HSE06 ΔSCF on r²SCAN+rVV10 geometries run on OH-terminated m-HfO2(-111) (terminal OH: 2.3 nm⁻², bridging OH: 2.3 nm⁻²), surface Hf atom (bonded to 6 O, and to O of the adsorbate; 1.6 Å below the adsorbate-free surface's top heavy atom) beside the adsorbed product of the step Ru(chd)(CO)3 → Ru(chd)(CO)2* + CO (chd = 1,3-cyclohexadiene), coverage 0.76 per nm² (remark: its lab check passed, but had no case like this; the product may have lower forms; less sure for a transition metal in a compound) finished: E_B(Hf 4f7/2) − E_B(substrate Hf 4f7/2) = 0.36 eV